DFT results

TlAlSiO$_4$ (P2$_1$/c) by DD-RSH-CAM with spin-orbit coupling => offset of the lowest direct gap above the band gap calculated with DD-RSH-CAM 0.06 eV
SrSe$_3$ (Pc) by HSE06 hybrid DFT => calculated bandgap 1.27 eV
Sr$_3$UN$_4$(111) surface (Fmm2) by r2SCAN meta-GGA => specific surface energy 0.87 J/m2
Ag2MgSiS4 (Pc) by r2SCANh => calculated smallest direct band-gap energy E$_g$,dir 3.26 eV, calculated E$_g$ (with SOC) 3.13 eV, density 3.79 g/cc, decomposition energy ΔE$_d$ (compound minus competing phases) -1 meV/atom
ordered GeTe$_{0.75}$Se$_{0.25}$ (R3m) by HSEsol, of the electrons alone, at long wavelengths => birefringence 0.553, refractive index n 5.951
aluminum sulfide (R$\bar{3}$c) by r2SCAN meta-GGA => modulus of elasticity in shear 60 GPa, Young's modulus (Y) 151 GPa
Y8Si11 (Imm2) by r2SCAN meta-GGA => heat of formation -0.79 eV/atom
Zr$_3$RuO (Cmcm) by r2SCAN, for the best-conducting or the mean polarisation (remark: above a zero of ε1 at 0.40 eV that is too damped to count) => E$_{pl}$ of the lowest plasmon mode (best-conducting or average polarization) 9.97 eV